gas-phase ligand exchange between Ni(acac)2 and SiH2I2 yielding Ni(acac)I and SiH2IOC(CH3)(CHC(CH3)(O)), acac: acetylacetonate; ωB97X-D3(BJ); length of the newly formed Ni–I bond in the first product 2.43 angstrom; Mayer bond order (MBO) of the newly formed Ni–I bond in the first product 1.11; first product's Hirshfeld charge on nickel 0.36 e; distance between the newly bonded Si and O atoms in the second product 1.72 angstrom; Mayer bond order of the new Si-O bond in the second product 1.44; Si Hirshfeld charge (product 2) 0.33 e